DFT results

We ran r2SCAN on Ti₄MoCu (#123) and found that its volume-normalized absorption cross section of a small nanosphere in water (400–700 nm) is 14 μm²/μm³ and its volume-normalized absorption cross section of a small nanosphere in water (700–1350 nm) is 4.3 μm²/μm³.
We ran r2SCAN on Zr₃Zn₂In (#123) and found that its volume-normalized absorption cross section of a small nanosphere in water (400–700 nm) is 15 μm²/μm³ and its volume-normalized absorption cross section of a small nanosphere in water (700–1350 nm) is 5.6 μm²/μm³.
We ran r2SCAN on BaSrGa₂Ge₂ (#194) and found that its volume-normalized absorption cross section of a small nanosphere in water (400–700 nm) is 13 μm²/μm³ and its volume-normalized absorption cross section of a small nanosphere in water (700–1350 nm) is 8.0 μm²/μm³.
When Sc₂Ru₃Si₅ (#72) is calculated with r2SCAN, the volume-normalized absorption cross section of a small nanosphere in water (400–700 nm) is 9.9 μm²/μm³ and the volume-normalized absorption cross section of a small nanosphere in water (700–1350 nm) is 4.5 μm²/μm³.
We ran r2SCAN on Hf₆FePt₂ (#38) and found that its volume-normalized absorption cross section of a small nanosphere in water (400–700 nm) is 15 μm²/μm³ and its volume-normalized absorption cross section of a small nanosphere in water (700–1350 nm) is 4.9 μm²/μm³.
We ran r2SCAN on MgIn₂Sn₃ (#65) and found that its volume-normalized absorption cross section of a small nanosphere in water (400–700 nm) is 6.6 μm²/μm³ and its volume-normalized absorption cross section of a small nanosphere in water (700–1350 nm) is 2.2 μm²/μm³.
We ran r2SCAN on CaPdAu5 (I-4m2) and found that its volume-normalized absorption cross section of a small nanosphere in water (400–700 nm) is 22 μm²/μm³ and its volume-normalized absorption cross section of a small nanosphere in water (700–1350 nm) is 4.2 μm²/μm³.
When Zr2Rh3Zn2 (C2/m) is calculated with r2SCAN, the volume-normalized absorption cross section of a small nanosphere in water (400–700 nm) is 13 μm²/μm³ and the volume-normalized absorption cross section of a small nanosphere in water (700–1350 nm) is 5.0 μm²/μm³.
When Ta₂CSe₂ (#166) is calculated with r²SCAN+rVV10, the volume-normalized absorption cross section of a small nanosphere in water (400–700 nm) is 15 μm²/μm³ and the volume-normalized absorption cross section of a small nanosphere in water (700–1350 nm) is 6.3 μm²/μm³.
We ran r2SCAN on Mg₂AgZnGa (#11) and found that its volume-normalized absorption cross section of a small nanosphere in water (400–700 nm) is 9.1 μm²/μm³ and its volume-normalized absorption cross section of a small nanosphere in water (700–1350 nm) is 2.9 μm²/μm³.
When CaSc₅S₆ (#12) is calculated with r2SCAN, the volume-normalized absorption cross section of a small nanosphere in water (400–700 nm) is 47 μm²/μm³ and the volume-normalized absorption cross section of a small nanosphere in water (700–1350 nm) is 6.7 μm²/μm³.
We ran r2SCAN on Y₃PdAg₂In₃ (#189) and found that its volume-normalized absorption cross section of a small nanosphere in water (400–700 nm) is 17 μm²/μm³ and its volume-normalized absorption cross section of a small nanosphere in water (700–1350 nm) is 5.9 μm²/μm³.